Calculated properties

1. Ga7AlN4P4 (P3m1): PET-OMat-S (machine-learned potential) c44 48.19 GPa, VRH Poisson's ratio 0.260, Vickers hardness (empirical model) 8.484 GPa, aggregate compressional wave velocity VP 6.212 km/s, polycrystalline transverse sound velocity 3.539 km/s, elastic Debye temperature θD 464.0 K
2. In6P3AsSb2 (P3m1): PET-MAD-S 1.6 (machine-learned potential) c44 22.79 GPa, VRH Poisson's ratio 0.300, Vickers hardness (empirical model) 3.816 GPa, aggregate compressional wave velocity VP 4.102 km/s, polycrystalline transverse sound velocity 2.195 km/s, elastic Debye temperature θD 237.5 K
3. intermetallic Cs2NaBi (P6_3/mmc): PET-MAD-S 1.6 (machine-learned potential) c44 8.22 GPa, VRH Poisson's ratio 0.161, aggregate compressional wave velocity VP 2.278 km/s, polycrystalline transverse sound velocity 1.448 km/s, elastic Debye temperature θD 130.2 K
4. Li2Lu2Pd2SnSi (R3m): PET-OMat-S (machine-learned potential) c44 33.78 GPa, VRH Poisson's ratio 0.303, aggregate compressional wave velocity VP 4.145 km/s, polycrystalline transverse sound velocity 2.205 km/s, elastic Debye temperature θD 283.7 K
5. strontium platinum tin germanide SrPtSn2Ge (I4mm), lattice parameters set to SrNiSn2Ge values: PET-OMat-S (machine-learned potential) c44 27.83 GPa, VRH Poisson's ratio 0.380, aggregate compressional wave velocity VP 3.689 km/s, polycrystalline transverse sound velocity 1.620 km/s, elastic Debye temperature θD 191.0 K
6. Nb3MoRu2 (P4/mmm): DFT (r2SCAN) c44 77.24 GPa, VRH Poisson's ratio 0.349, aggregate compressional wave velocity VP 5.930 km/s, polycrystalline transverse sound velocity 2.854 km/s, elastic Debye temperature θD 378.3 K
7. nickel chromium aluminum oxide Ni2CrAl3O8 (R-3m): PET-OMat-S (machine-learned potential) c44 49.96 GPa, VRH Poisson's ratio 0.331, aggregate compressional wave velocity VP 7.807 km/s, polycrystalline transverse sound velocity 3.922 km/s, elastic Debye temperature θD 607.7 K
8. intermetallic CeIrGa3 (I4mm): SevenNet-0 (machine-learned potential) (remark: doubtful: it relaxed to a cell whose proportions differ from the given one's by over 8%) c44 17.28 GPa, VRH Poisson's ratio 0.398, aggregate compressional wave velocity VP 3.617 km/s, polycrystalline transverse sound velocity 1.492 km/s, elastic Debye temperature θD 186.3 K